Computed values

[DFT (PBE)] orthorhombic La2Ti2O7 [Cmc21], shear strain of +3.6% between the [010] and [100] directions: average electron effective mass = 1.54 m_0
[PBEsol+D3] Al2InN3 (aluminum indium nitride) [P-3m1]: average electron effective mass = 0.35 m_0
[r2SCAN meta-GGA] Ga2Al3BN6 [Cm]: average electron effective mass = 0.30 m_0
[r2SCAN meta-GGA] MgZn3O4 (magnesium zinc oxide) [P3m1], -0.8% equibiaxial strain in (0001): average electron effective mass = 0.25 m_0
[DFT (PBE)] Ga3AlO6 (gallium aluminum oxide) [R3], +1.5% equibiaxial strain in (0001): average electron effective mass = 0.25 m_0
[r2SCAN+D4] rhombohedral perovskite BiAlO3, -1.5% equibiaxial strain in (0001): average electron effective mass = 0.36 m_0
[PBEsol+D3(BJ)] Ga4Se3S [P3m1], [1-100] axis strained uniaxially by -1%: average electron effective mass = 0.13 m_0
[DFT (PBE)] Sr2AlNbO6 [P4/mmm], +0.75% uniaxial strain along [100]: average electron effective mass = 0.40 m_0
[r2SCAN+D4] AgCu2Br3 (silver copper bromide) [I-4m2]: average electron effective mass = 0.18 m_0
[DFT (PBE)] Pb2SnTiO6 (lead tin titanium oxide) [Fm-3m], -2.25% equibiaxial strain in (001): average electron effective mass = 0.26 m_0
[DFT (PBEsol)] HfSnSi2O8 [Pm]: average electron effective mass = 0.47 m_0
[DFT (PBEsol)] MgZn4O5 (magnesium zinc oxide) [I-4m2], +3% equibiaxial strain in (110): average electron effective mass = 0.17 m_0
[GFN1-xTB (tight binding)] B4N3P [Cm], shear strain of +1.2% between the [010] and [100] directions: average electron effective mass = 1.92 m_0
[r2SCAN meta-GGA] BaSi6N8 [Imm2]: average electron effective mass = 1.14 m_0
[RPBE+D3] zincblende GaP (remark: doubtful): average electron effective mass = 0.11 m_0; vs lab value: electron mass 0.35 m_e (zincblende)
[DFT (PBE)] YSc2GaN4 (yttrium scandium gallium nitride) [I4/mmm]: average electron effective mass = 0.29 m_0
[DFT (PBE)] Hf2Zr3O10 (hafnium zirconium oxide) [R-3m], [0001] axis strained uniaxially by -3%: average electron effective mass = 0.91 m_0
[r2SCAN+D3(BJ)] TiBr4 (titanium bromide) [C2/c], +1.2% equibiaxial strain in (001): average electron effective mass = 4.19 m_0
[DFT (PBE)] 8H-ZnS [P63mc], -1% biaxial strain in the (10-10) plane: average electron effective mass = 0.17 m_0; vs lab value: unstrained ZnS (phase not stated): electron mass 0.27 m_e
[DFT (PBEsol)] cubic perovskite AgTaO3, -3% equibiaxial strain in (001): average electron effective mass = 0.32 m_0
[DFT (PBEsol)] Mg3PCl3 [Pm-3m]: average electron effective mass = 0.35 m_0
[r2SCAN meta-GGA] InGaAlSb3 (indium gallium aluminum antimonide) [Cm]: average electron effective mass = 0.04 m_0
[r2SCAN meta-GGA] YScAlN3 (yttrium scandium aluminum nitride) [Cm], [010] axis strained uniaxially by +1% (remark: doubtful): average electron effective mass = 0.32 m_0
[DFT (PBEsol)] Rb2KAlF6 (rubidium potassium aluminum fluoride) [Fm-3m]: average electron effective mass = 0.49 m_0
[DFT (PBEsol)] KLiNb2O6 [R32]: average electron effective mass = 0.48 m_0
[DFT-LDA] SnGeSi2O8 [P1], +1% biaxial strain in the (001) plane: average electron effective mass = 0.56 m_0
[r2SCAN meta-GGA] KBiHf2O6 (potassium bismuth hafnium oxide) [P4/mmm]: average electron effective mass = 0.47 m_0
[PBEsol+D3] InGa5As6 (indium gallium arsenide) [R3], in the unit cell of InGa5P6: average electron effective mass = 0.12 m_0
[rev-vdW-DF2] Sn5MgO6 (tin magnesium oxide) [P4mm], +2.25% equibiaxial strain in (001): average electron effective mass = 0.39 m_0
[DFT (PBEsol)] ZnHfO3 (zinc hafnium oxide) [R3c], +2% (11-20) biaxial strain, out-of-plane dimension fixed (remark: doubtful: a control may not isolate what it is meant to, or may not be quite as described): average electron effective mass = 0.36 m_0
[DFT (PBEsol)] Al4PAs2Sb [R3m]: average electron effective mass = 0.33 m_0
[LDA+U] K2SrC2O6 [R-3m], in the unit cell of K2CaC2O6: average electron effective mass = 0.74 m_0